Relaxed structures from a DFT study of interstitial Zn at the Al core of the 30° Shockley partial in AlAs (F-43m)

They can include metastable forms and reference structures, such as a clean host or a free molecule. Learned potentials proposed many of the starting structures, and made any amorphous part.

The defect in the dipole's cell (Al288As288Zn, charge +2), relaxed in r2SCAN:
577
Lattice="21.4726 -19.6914 0.9582 20.3661 19.6914 -0.876 0 0 16.0645" pbc="T T T"
As 12.507 9.415 -0.377
Al 14.842 10.229 -0.264
Al 28.76 10.238 -0.321
As 17.211 6.14 -0.208
As 24.177 6.131 -0.175
Al 19.534 6.949 -0.175
Al 26.481 6.957 -0.229
As 19.508 9.406 -0.193
As 26.457 9.408 -0.238
Al 21.827 10.222 -0.187
As 14.869 12.698 -0.246
As 21.83 12.68 -0.155
Al 17.209 13.496 -0.16
Al 24.143 13.499 -0.184
As 21.938 2.852 -0.088
Al 17.28 3.685 -0.138
Al 24.241 3.676 -0.109
As 17.276 15.954 -0.073
As 24.167 15.957 -0.109
Al 19.609 16.801 -0.052
Al 15.236 0.416 0.039
Al 22.065 0.398 0.036
As 12.992 -0.46 0.125
Al 33.398 1.365 0.057
Al 26.887 -2.878 0.24
Al 13.012 -2.922 0.278
As 29.331 -6.962 0.387
As 31.668 -3.612 0.384
Al 10.738 -6.304 0.459
Al 31.659 -6.109 0.476
As 10.775 -3.895 0.466
As 8.397 -7.014 0.586
Al 6.099 -2.899 0.704
Al 34.026 -2.88 0.789
As 6.149 -0.428 0.842
Al 3.912 0.444 0.947
As 41.284 -0.426 1.059
Al 38.986 0.4 1.118
As 4.232 2.886 1.199
Al 6.593 3.686 1.268
As 34.249 -0.454 1.404
As 6.648 6.146 1.37
Al 34.585 3.826 1.506
As 34.576 6.246 1.502
As 32.249 3.003 1.619
Al 8.995 6.93 1.553
Al 11.34 10.257 1.609
As 11.435 2.818 1.662
As 13.7 6.137 1.707
Al 29.931 7.023 1.656
As 29.931 9.461 1.674
As 9.594 -0.613 1.752
Al 13.758 3.678 1.782
Al 27.706 3.693 1.833
As 20.7 6.131 1.841
As 27.65 6.147 1.772
Al 23.013 6.949 1.832
Al 16.031 6.952 1.785
As 16.016 9.413 1.755
As 22.986 9.404 1.818
Al 18.345 10.221 1.814
Al 25.297 10.222 1.778
As 18.364 12.68 1.847
As 25.293 12.676 1.808
As 18.453 2.859 1.893
As 25.414 2.856 1.904
Al 20.768 3.675 1.907
Al 20.686 13.504 1.863
As 20.741 15.965 1.946
Al 23.06 16.802 1.926
As 30.057 -0.442 1.97
Al 25.536 0.401 2.04
As 16.305 -0.415 2.102
As 23.241 -0.427 2.056
Al 11.784 0.404 2.052
Al 18.608 0.408 2.058
As 18.738 -16.829 2.204
Al 21.066 -15.988 2.156
As 21.132 -13.531 2.239
Al 23.46 -12.711 2.249
As 21.072 -3.695 2.183
Al 16.436 -2.871 2.209
Al 23.386 -2.882 2.191
Al 16.537 -12.676 2.302
As 23.482 -10.251 2.28
As 16.527 -10.229 2.326
Al 18.844 -9.418 2.282
Al 25.811 -9.44 2.325
As 18.817 -6.964 2.266
As 25.802 -6.978 2.299
Al 14.177 -6.161 2.346
Al 21.133 -6.151 2.251
As 14.137 -3.705 2.305
As 28.085 -3.702 2.283
Al 30.404 -2.855 2.331
Al 28.129 -6.164 2.371
Al 9.56 -3.013 2.391
As 30.49 -10.281 2.468
Al 11.886 -9.44 2.459
As 11.875 -6.997 2.491
As 32.835 -6.949 2.515
Al 32.178 0.568 2.517
Al 7.234 -6.204 2.605
Al 35.181 -6.169 2.714
As 7.25 -3.755 2.662
Al 7.498 0.416 2.73
As 35.239 -3.696 2.791
Al 37.601 -2.897 2.896
As 2.852 -0.425 2.965
Al 0.567 0.418 3.019
As 37.841 -0.439 3.115
Al 35.577 0.407 3.297
As 7.814 2.825 3.261
As 35.674 2.883 3.456
Al 33.426 7.016 3.544
Al 10.184 3.589 3.603
As 10.176 6.073 3.589
As 31.106 6.232 3.638
As 12.507 9.412 3.638
Al 31.111 3.806 3.742
Al 12.505 6.935 3.692
Al 28.767 10.254 3.693
As 28.875 2.844 3.831
As 14.937 2.855 3.83
As 17.204 6.132 3.808
As 24.182 6.135 3.839
Al 19.529 6.946 3.841
Al 26.485 6.964 3.782
As 19.509 9.404 3.824
As 26.463 9.417 3.776
Al 14.843 10.224 3.753
Al 21.828 10.226 3.828
As 14.868 12.692 3.773
Al 24.157 13.511 3.831
As 21.943 2.855 3.925
Al 17.267 3.674 3.88
Al 24.245 3.68 3.901
As 21.842 12.686 3.861
Al 17.204 13.499 3.855
As 17.264 15.961 3.944
As 24.215 15.975 3.906
Al 28.976 0.37 4.019
Al 19.598 16.796 3.966
As 19.793 -0.421 4.063
As 26.682 -0.431 4.077
Al 15.081 0.408 4.076
Al 22.089 0.402 4.053
As 22.215 -16.811 4.157
Al 17.622 -15.977 4.235
Al 24.55 -15.982 4.171
As 17.604 -3.696 4.213
As 24.566 -3.703 4.22
Al 19.909 -2.875 4.183
As 12.744 -0.428 4.188
As 17.669 -13.519 4.296
As 24.621 -13.523 4.26
Al 19.989 -12.699 4.258
Al 26.956 -12.711 4.327
As 19.998 -10.241 4.287
As 26.99 -10.245 4.345
Al 15.373 -9.422 4.348
Al 22.32 -9.427 4.285
As 15.35 -6.972 4.338
As 22.3 -6.969 4.267
Al 17.659 -6.151 4.276
Al 24.624 -6.161 4.293
Al 12.954 -2.881 4.298
Al 26.884 -2.882 4.259
As 13.062 -10.243 4.436
As 29.34 -6.952 4.401
As 31.704 -3.589 4.394
Al 29.326 -9.433 4.452
Al 10.682 -6.141 4.483
Al 31.669 -6.091 4.491
As 10.641 -3.654 4.496
As 8.389 -6.989 4.602
Al 6.171 -2.896 4.714
Al 34.087 -2.863 4.81
As 6.436 -0.432 4.811
Al 4.097 0.413 4.938
As 41.243 -0.432 5.082
Al 38.966 0.412 5.149
Al 32.284 0.674 5.065
As 4.26 2.871 5.206
As 34.432 -0.445 5.284
Al 6.61 3.676 5.266
As 6.657 6.14 5.374
Al 34.592 3.794 5.487
As 34.596 6.228 5.528
Al 8.999 6.93 5.562
Al 11.341 10.255 5.622
As 11.391 2.788 5.703
As 32.304 3.026 5.69
As 13.688 6.118 5.726
Al 29.938 7.015 5.668
As 29.932 9.456 5.682
Al 13.734 3.652 5.808
Al 27.7 3.693 5.827
As 27.651 6.148 5.781
Al 16.023 6.94 5.801
Al 23.01 6.949 5.843
As 16.013 9.403 5.772
As 22.983 9.403 5.832
Al 18.343 10.218 5.828
Al 25.293 10.22 5.791
As 25.288 12.672 5.827
As 18.454 2.86 5.904
As 25.408 2.856 5.915
Al 20.766 3.676 5.917
As 20.699 6.131 5.855
As 18.364 12.68 5.859
Al 20.687 13.504 5.876
Al 23.065 16.807 5.929
As 30.263 -0.372 6.042
Al 18.616 0.408 6.042
As 20.745 15.965 5.956
As 16.321 -0.422 6.055
As 23.24 -0.425 6.086
Al 25.535 0.402 6.067
As 18.759 -16.816 6.219
Al 21.078 -15.98 6.18
As 21.074 -3.692 6.206
Al 16.435 -2.876 6.208
Al 23.388 -2.88 6.21
As 21.139 -13.521 6.258
Al 16.543 -12.669 6.32
Al 23.464 -12.698 6.268
As 16.532 -10.221 6.35
As 23.489 -10.238 6.296
Al 18.848 -9.412 6.301
Al 25.818 -9.428 6.343
As 18.819 -6.959 6.288
As 25.815 -6.964 6.315
Al 14.181 -6.166 6.346
Al 21.136 -6.148 6.27
As 14.137 -3.712 6.282
As 28.117 -3.676 6.292
Al 30.442 -2.82 6.335
Al 11.655 0.391 6.27
Al 11.885 -9.442 6.441
As 11.877 -7.001 6.437
Al 28.144 -6.145 6.384
As 30.491 -10.282 6.482
As 32.834 -6.952 6.529
Al 7.227 -6.21 6.631
Al 9.533 -3.008 6.629
Al 35.182 -6.184 6.737
As 7.228 -3.767 6.715
As 35.243 -3.718 6.82
Al 37.597 -2.896 6.922
As 2.875 -0.417 6.914
Al 0.581 0.419 6.997
Al 7.368 0.441 6.953
As 37.829 -0.435 7.155
Al 35.569 0.449 7.241
As 9.539 -0.603 7.253
As 7.774 2.86 7.299
As 35.697 2.9 7.458
Al 33.424 7.034 7.545
Al 10.161 3.607 7.634
As 10.167 6.085 7.608
Al 31.094 3.81 7.661
As 31.106 6.243 7.664
Al 12.501 6.937 7.708
As 12.507 9.413 7.653
Al 28.755 10.247 7.699
As 14.96 2.858 7.843
As 28.851 2.893 7.849
As 17.209 6.14 7.824
Al 26.476 6.96 7.791
As 19.508 9.405 7.839
As 26.454 9.41 7.788
Al 14.846 10.218 7.771
Al 21.826 10.222 7.845
As 14.875 12.683 7.791
Al 24.144 13.499 7.848
As 21.93 2.853 7.938
Al 17.278 3.686 7.893
Al 24.23 3.68 7.909
As 24.172 6.134 7.852
Al 19.533 6.949 7.856
As 21.831 12.679 7.878
Al 17.209 13.498 7.87
As 24.169 15.956 7.924
Al 29.025 0.448 7.994
As 17.276 15.962 7.959
Al 19.613 16.8 7.982
As 19.755 -0.417 8.083
As 26.742 -0.418 8.079
Al 15.235 0.417 8.071
Al 22.061 0.4 8.071
As 22.229 -16.812 8.173
Al 17.642 -15.972 8.249
Al 24.562 -15.984 8.18
As 17.587 -3.688 8.231
As 24.583 -3.692 8.234
Al 19.897 -2.871 8.2
As 12.991 -0.46 8.157
As 17.678 -13.515 8.313
As 24.626 -13.525 8.27
Al 19.995 -12.694 8.276
Al 26.962 -12.721 8.338
As 20.005 -10.237 8.304
Al 22.326 -9.422 8.303
As 22.31 -6.963 8.283
Al 24.633 -6.152 8.308
Al 17.649 -6.144 8.294
Al 13.012 -2.921 8.31
Al 26.905 -2.874 8.267
As 26.991 -10.253 8.36
Al 15.364 -9.411 8.364
As 15.335 -6.959 8.358
As 29.335 -6.959 8.417
As 31.685 -3.616 8.409
As 13.044 -10.212 8.451
Al 29.324 -9.44 8.468
Al 10.737 -6.301 8.49
Al 31.664 -6.113 8.509
As 10.775 -3.893 8.498
As 8.395 -7.007 8.612
Al 6.1 -2.899 8.736
Al 34.051 -2.902 8.813
As 6.154 -0.427 8.875
Al 3.918 0.445 8.981
As 41.284 -0.427 9.093
As 34.311 -0.432 9.158
Al 38.992 0.41 9.164
As 4.231 2.887 9.237
Al 6.593 3.685 9.302
As 6.647 6.145 9.404
Al 34.602 3.786 9.483
As 34.586 6.221 9.528
Al 32.256 0.67 9.629
Al 8.994 6.928 9.585
Al 11.34 10.25 9.64
As 11.435 2.818 9.694
As 32.273 3.05 9.655
As 13.7 6.137 9.739
Al 29.919 7.055 9.665
As 29.925 9.486 9.694
As 9.596 -0.613 9.784
Al 13.758 3.678 9.815
Al 27.662 3.713 9.841
As 27.641 6.164 9.794
Al 16.032 6.951 9.82
As 16.016 9.411 9.794
As 22.986 9.405 9.849
Al 18.346 10.219 9.845
Al 25.297 10.222 9.808
As 25.294 12.676 9.839
As 18.451 2.861 9.924
As 25.386 2.859 9.923
Al 20.765 3.677 9.937
As 20.699 6.132 9.873
Al 23.012 6.95 9.862
As 18.365 12.679 9.876
Al 20.687 13.502 9.896
As 20.743 15.962 9.98
Al 23.062 16.801 9.959
As 16.302 -0.414 10.134
As 23.25 -0.424 10.082
As 30.179 -0.413 10.072
Al 11.785 0.405 10.084
Al 18.604 0.409 10.09
Al 25.546 0.407 10.061
As 18.765 -16.817 10.24
Al 21.084 -15.983 10.198
As 21.077 -3.692 10.215
Al 16.435 -2.87 10.242
Al 23.391 -2.878 10.221
As 21.142 -13.524 10.275
Al 16.538 -12.674 10.331
Al 23.468 -12.705 10.284
As 23.489 -10.244 10.313
Al 18.846 -9.415 10.314
As 18.82 -6.96 10.298
As 25.812 -6.967 10.331
Al 21.137 -6.148 10.282
As 14.137 -3.703 10.338
As 28.108 -3.681 10.313
As 16.53 -10.226 10.358
Al 25.817 -9.432 10.358
Al 14.178 -6.159 10.379
Al 28.14 -6.153 10.403
Al 9.56 -3.013 10.424
Al 30.444 -2.876 10.37
As 30.488 -10.284 10.501
Al 11.886 -9.433 10.488
As 11.875 -6.991 10.523
As 32.832 -6.959 10.548
Al 7.234 -6.203 10.636
Al 35.179 -6.182 10.745
As 7.251 -3.754 10.694
As 35.233 -3.716 10.822
Al 7.5 0.416 10.764
Al 37.587 -2.897 10.925
As 2.856 -0.427 10.996
Al 0.573 0.419 11.048
As 37.777 -0.432 11.13
Al 35.496 0.435 11.202
As 7.814 2.825 11.295
As 35.664 2.891 11.472
Al 10.184 3.589 11.637
Al 31.023 3.878 11.614
As 10.176 6.073 11.622
As 31.083 6.292 11.65
Al 33.424 7.015 11.553
Al 12.505 6.934 11.726
As 12.507 9.412 11.672
Al 28.765 10.26 11.724
As 28.814 2.9 11.845
As 17.205 6.132 11.843
Al 26.481 6.97 11.813
As 26.462 9.422 11.808
Al 14.841 10.228 11.79
As 14.863 12.697 11.812
As 14.938 2.856 11.863
Al 17.269 3.674 11.915
Al 24.237 3.684 11.932
As 24.179 6.138 11.87
Al 19.53 6.946 11.875
As 19.51 9.405 11.856
Al 21.83 10.225 11.862
As 21.843 12.686 11.894
Al 17.203 13.496 11.882
Al 24.159 13.509 11.864
As 24.216 15.973 11.939
Al 28.981 0.458 12.046
As 21.938 2.856 11.956
As 17.261 15.955 11.966
Al 19.593 16.796 11.994
As 19.791 -0.421 12.091
As 26.708 -0.419 12.089
Al 15.08 0.409 12.109
Al 22.085 0.403 12.077
As 22.214 -16.812 12.204
Al 24.548 -15.983 12.211
As 17.604 -3.696 12.245
As 24.575 -3.695 12.25
Al 19.91 -2.875 12.214
As 12.744 -0.427 12.221
Al 17.615 -15.98 12.257
As 17.666 -13.521 12.326
As 24.619 -13.525 12.296
Al 19.986 -12.699 12.289
As 19.998 -10.241 12.319
Al 22.32 -9.426 12.317
As 22.304 -6.966 12.299
Al 17.66 -6.15 12.308
Al 24.628 -6.156 12.325
Al 12.954 -2.88 12.33
Al 26.894 -2.875 12.288
Al 26.954 -12.714 12.361
As 26.986 -10.249 12.379
Al 15.372 -9.421 12.378
As 15.35 -6.972 12.37
As 29.33 -6.963 12.435
As 31.682 -3.63 12.437
As 13.062 -10.242 12.462
Al 29.321 -9.441 12.485
Al 10.683 -6.139 12.515
Al 31.659 -6.119 12.528
As 10.641 -3.652 12.529
As 8.388 -6.984 12.634
Al 6.172 -2.899 12.748
Al 34.043 -2.869 12.809
As 6.436 -0.434 12.844
Al 4.097 0.412 12.97
As 34.242 -0.433 13.093
As 41.232 -0.43 13.094
Al 38.943 0.393 13.167
As 4.262 2.868 13.242
Al 6.611 3.675 13.301
As 6.657 6.138 13.408
Al 34.517 3.788 13.482
As 34.578 6.222 13.547
As 32.183 3.109 13.551
Al 8.999 6.929 13.595
As 11.392 2.789 13.736
Al 29.931 7.028 13.7
As 29.93 9.465 13.716
Al 11.342 10.255 13.657
Al 13.735 3.653 13.841
As 13.689 6.119 13.76
As 27.645 6.161 13.816
Al 16.024 6.942 13.835
As 16.013 9.406 13.806
Al 25.296 10.218 13.827
As 18.457 2.859 13.938
As 25.396 2.858 13.947
Al 27.679 3.71 13.874
As 20.702 6.13 13.889
Al 23.014 6.948 13.88
As 22.985 9.402 13.867
Al 18.343 10.22 13.86
As 18.362 12.681 13.89
As 25.289 12.67 13.862
Al 20.685 13.505 13.908
As 30.148 -0.404 14.045
Al 32.288 0.727 13.984
Al 20.77 3.676 13.954
As 20.741 15.967 13.985
Al 23.062 16.808 13.96
As 16.322 -0.422 14.087
As 23.234 -0.427 14.105
Al 18.618 0.407 14.073
Al 25.526 0.403 14.082
Al 21.05 -15.988 14.22
As 21.073 -3.695 14.237
Al 16.435 -2.876 14.24
Al 23.386 -2.881 14.24
As 18.718 -16.832 14.259
As 21.127 -13.53 14.291
Al 16.527 -12.68 14.345
Al 23.454 -12.704 14.302
As 23.481 -10.245 14.329
Al 18.843 -9.419 14.333
As 18.817 -6.964 14.32
As 25.807 -6.97 14.348
Al 21.133 -6.152 14.302
As 14.137 -3.712 14.315
As 28.099 -3.685 14.33
Al 11.655 0.391 14.303
As 16.527 -10.23 14.381
Al 25.811 -9.434 14.376
Al 14.181 -6.166 14.378
Al 28.135 -6.155 14.42
Al 30.423 -2.846 14.374
As 30.491 -10.283 14.514
Al 11.886 -9.442 14.47
As 11.877 -7.001 14.468
As 32.834 -6.953 14.566
Al 7.229 -6.214 14.668
As 7.228 -3.77 14.75
Al 9.533 -3.009 14.662
Al 35.173 -6.15 14.768
As 35.224 -3.671 14.843
Al 37.604 -2.903 14.948
As 2.866 -0.416 14.943
Zn 35.633 0.28 15.005
Al 0.568 0.414 15.02
Al 7.367 0.44 14.986
As 37.868 -0.473 15.174
As 9.539 -0.604 15.286
As 7.777 2.859 15.331
As 35.554 2.83 15.487
Al 31.084 3.819 15.646
As 10.168 6.086 15.641
Al 33.414 7.034 15.567
Al 10.162 3.608 15.666
As 31.098 6.248 15.698
Al 12.502 6.938 15.742
As 14.961 2.858 15.876
As 28.849 2.884 15.874
Al 28.961 0.429 16.014
As 19.758 -0.418 16.114
As 26.686 -0.425 16.103
As 22.219 -16.817 16.203
Al 24.555 -15.987 16.21
Al 19.897 -2.873 16.231
Al 17.577 -16.019 16.291
As 17.639 -13.553 16.342
As 24.621 -13.529 16.301
Al 19.969 -12.719 16.307
As 19.99 -10.257 16.336
Al 22.313 -9.436 16.335
As 22.3 -6.976 16.315
Al 24.622 -6.162 16.342
Al 17.649 -6.146 16.325
As 17.587 -3.689 16.263
As 24.569 -3.702 16.267
Al 26.959 -12.724 16.369
As 26.988 -10.256 16.392
Al 15.362 -9.414 16.395
As 15.335 -6.962 16.389
As 13.043 -10.213 16.482
Al 29.322 -9.442 16.499
